intermetallic Ni2Al3 (space group No. 164), B in an interstitial position, B on the Ni site with the host atom pushed off it, p(B2H6) = p(H2) = 1 bar, assuming no compound formation | PBEsol on rescaled r2SCAN geometries (remark: not checked against measurements; the lowest interstitial has a host atom off its site, which may take a high barrier to reach; in the undisturbed crystal it would dissolve less, bind to vacancies more strongly and perhaps move faster) | log₁₀ c_eq (dissolved B atoms per host atom, T = 100 °C): -13.8 | log₁₀ c_eq (dissolved B atoms per host atom, T = 400 °C): -4.9
molybdenum hemicarbide (space group No. 60), B in an interstitial position, p(B2H6) = p(H2) = 1 bar, assuming no compound formation | RPBE on rescaled r2SCAN geometries (remark: not checked against measurements) | log₁₀ c_eq (dissolved B atoms per host atom, T = 100 °C): -4.0